Simulation summary

When the reaction [C2F3O2]* + MoO2Cl2 → Cl* + [C2F3O2]MoO2Cl* at a full inhibitor layer of CF3COOH (bound by CF3COOH + OH* → C2O2F3* + H2O; 3.6 per nm²) on amorphous Al2O3 with 7.2×10¹⁴ OH/cm² (supercell area 1.11 nm², p_gas = 10 Pa) is calculated with transition-state theory on ωB97M-V//r2SCAN+rVV10 (remark: not checked against measurements; a chelated product may be lower; one patch of a glass that a learned potential made; other bonds change too; the product can fall back, so it assumes a further step that takes 1 s; the slab has a lower form; with estimated vibrations), the common logarithm of the net per-site reaction rate in s⁻¹ at 250 °C, competition from other reactions ignored is -15.9, the common logarithm of the net per-site reaction rate in s⁻¹ at 400 °C, competition from other reactions ignored is -15.4 and the common logarithm of the net per-site reaction rate in s⁻¹ at 550 °C, competition from other reactions ignored is -15.1.